## PbS₂ (space group Pnnm)
DFT-HSE06 results
theoretical band gap: 1.18 eV

## AlSiP (space group R3m), biaxially strained by +2.25% in the (112̄0) plane
DFT-HSE06 results
theoretical band gap: 1.56 eV

## 4H-SiC
DFT-r2SCAN results
lowest optical phonon at the zone centre (negative if imaginary): 200.3 cm⁻¹
mean lattice thermal conductivity at 300 K: 403.4 W/(m K)
lattice thermal conductivity across the c axis at 300 K: 433.3 W/(m K)
lattice thermal conductivity along the c axis at 300 K: 343.5 W/(m K)
mean lattice thermal conductivity at 300 K with a single isotope of each element: 455.3 W/(m K)
lab value: thermal conductivity 4.9 W/(cm K), or 490 W/(m K) (4H, 300 K), thermal conductivity 471 W/(m K) (4H, single crystal, in the basal plane, 300 K, semi-insulating), thermal conductivity 324 W/(m K) (4H, single crystal, along c, 300 K, semi-insulating)

## In₆AlAsSb₆ (space group Imm2)
PET-MAD-S 1.6 (machine-learned potential) results
volume: 33.0 Å³/atom